formula; symmetry; method; result
BaRh2GaGe; I4mm; r2SCAN meta-GGA; mean interband ε2 from 800 to 2500 nm 18
Au7In3; P-3c1; r2SCAN meta-GGA; "states at the Fermi level per eV per atom of its element (Au 5d) 0.067; states at the Fermi level per eV per atom of its element (In 5s) 0.11; states at the Fermi level per eV per atom of its element (In 5p) 0.31"